DFT results

## ordered Cd0.25Zn0.75O [P3m1], (11-20) face, 8.2 Å film
DFT-LDA results
E_vac − E_VBM: 6.2 eV

## Al4PAs2Sb [R3m], (11-20) face, 6.1 Å film
HSEsol results
remark: doubtful: the step to a band edge, which was taken from another method's bands, may not hold here
electron affinity (EA): 5.0 eV

## HfTa2C3 [I4/mmm]
r2SCAN meta-GGA results
unit-cell edge length a: 3.196 Å
lattice constant c: 13.53 Å
density: 13.85 g/cm³
mean distance to the closest neighbouring atom: 2.239 Å
minimum nearest-neighbour distance: 2.230 Å

## Bi4AsSe4Br [C2/m]
PBE+D3(BJ) results
E_f: -0.3 eV atom⁻¹

## willemite-II silicon nitride, C-on-N substitution (C_N), 1 in 16
r2SCAN meta-GGA results
energy of substitution: 3.2 eV

## niobium disulfide (NbS2) [R-3m]
LDA+SOC results
density of states within about 0.2 eV of the Fermi energy: 0.564 states/eV per atom
average band velocity magnitude at E_F: 4.612 10⁵ m/s

## AlIn2GaP4 [Pm]
r2SCAN meta-GGA results
theoretical max. energy gap near E_F: 1.561 eV
theoretical energy gap between occupied and unoccupied states: 1.561 eV
observed: Al0.25Ga0.25In0.5P (alloy, F-43m): band gap = 2.25 eV (disordered alloy, at direct-indirect crossover composition)

## CdHgBe3Se5 [Imm2]
r2SCAN meta-GGA results
theoretical max. energy gap near E_F: 1.581 eV
theoretical energy gap between occupied and unoccupied states: 1.581 eV